Task: estimate the PBEsol+SOC result for L12 Ni3Ge in #221.
Answer: D(E) averaged from about 0.4 eV below to about 0.4 eV above EF 0.695 states/eV per atom